hybrid DFT (HSE06) run on Ba4Mg3 (Cmmm) finished: near-Fermi-level density of states (DOS, window half-width ≈ 0.4 eV) = 1.158 states/eV per atom
vdW-DF3-opt2 run on NbCoGe(1 0 0) surface (No. 62), 9.4 Å film finished: computed band gap E_g = 0.00 eV
r²SCAN+rVV10 run on TiFePt2 (P4/mmm), Ru substituting for Fe, 1 in 8 (remark: doubtful) finished: near-Fermi-level density of states (DOS, window half-width ≈ 0.4 eV) = 0.418 states/eV per atom, spin polarization around the Fermi energy = -65.44 %, net magnetic moment of the simulation cell (spin only) = 15.04 μ_B, max. atomic spin moment m_s = 2.910 μ_B
PET-OMat-S (machine-learned potential) run on Hf4S(0 0 1) surface (No. 13), 11.4 Å film finished: E_surf = 1.73 J/m²